Simulation summary

Crystal, Space group, Theory, Theoretical largest eigenvalue gap in the neighborhood of the Fermi level [eV], Theoretical ε(lowest unoccupied) − ε(highest occupied) [eV]
InAl3P3Sb, R3m, DD-RSH-CAM, 1.215, 1.215